| crystal | space group | theory | remark | formation energy [eV per atom] |
|---|---|---|---|---|
| BaBiPO6 | P312 | MACE-MPA-0 (machine-learned potential) | - | -1.93 |
| Na2ScBO4 | I-4 | r2SCAN | - | -2.60 |
| AlB3P2As2 | P3m1 | rMS-RPBEl | - | -0.11 |
| LaYNb4Ru6 | I4/mmm | HSE06 | - | -0.41 |
| In3GaTeS3 | Pm | PBEsol | - | -0.44 |
| Zn4SeS3Cl4 | P1 | r2SCAN | - | -0.91 |
| ScGe2SbSe2S3 | Cm | PBEsol | - | -0.68 |
| HfAgCuIn | F-43m | SCAN | - | -0.12 |
| Sc5Ga3N8 | Immm | r2SCAN | - | -1.37 |
| GeSSe | P2_1/c | BEEF-vdW | - | -0.33 |
| Mg2OS | Cm | r²SCAN+D3(BJ)-ATM | - | -2.20 |
| Hf3VC2N2 | P4mm | SCAN | doubtful: the run may have ended in a false, metastable or unconverged electronic or spin state | -1.32 |
| Sr2LuSbO6 | C2/m | PBEsol | - | -2.76 |
| V4C3 | C2/m | PBEsol | doubtful: two programs disagree under PBEsol | -0.55 |
| V2H | C222 | RPA@r²SCAN | - | -0.15 |
| TaWCo6 | P4/mmm | LDA | - | -0.26 |
| Ca2Ga3Si | Cm | PBEsol | - | -0.49 |
| ZrRuS | F-43m | HSE06 | - | -0.81 |
| InAl2GaAs2Sb2 | Pm | MS0 | - | -0.30 |
| LaAlSi | P-6m2 | HSE06 | - | -0.77 |
| SrAu5 | F-43m | PBEsol | - | -0.41 |
| PtSTe | F-43m | vdW-DF-C09 | doubtful: it includes the strain energy of another functional's geometry | -0.38 |
| SnSi3CGe3 | P3m1 | HSE06 | - | 0.24 |
| Sc3Ti3In2 | Amm2 | BEEF-vdW | doubtful: it includes the strain energy of another functional's geometry | -0.11 |